Calculated properties

The (010) face of AgAlSSe in Cc (film thickness 4.1 Å) was studied in PBEsol, where its EA equals 3.60 eV. Within WC, an ultrathin sheet of MnPtSe2S2 is found to have a total magnetic moment per atom of 0.50 μB/atom. Within HSE06, the (010) surface of Cd3ZnS2Se2 in Cm (10.3 Å film) is found to have a computed band gap of 2.73 eV. Within PBEsol, the (010) surface of IrWO5 in Amm2 (3.9 Å film) is found to have a density of electronic states g(E) within roughly 0.2 eV on either side of the Fermi level of 0.256 states/eV per atom. CuPt in P4/mmm was studied in LAK (remark: doubtful: the cell and its end members may not have kept one structure), where its enthalpy of mixing ΔH_mix with respect to pure Fm-3m copper and Fm-3m platinum equals -196.8 meV atom⁻¹. HfZr2S4Se2 in Cm was studied in PBE+D3(BJ) (remark: doubtful), where its CBM effective mass equals 0.50 m_e. The (11-20) face of ScCdInO4 in R3m (film thickness 5.1 Å) was studied in LDA, where its ionization energy equals 5.67 eV. ZrSnS4 in P2/m was studied in HSE06, where its computed min. direct gap equals 1.469 eV.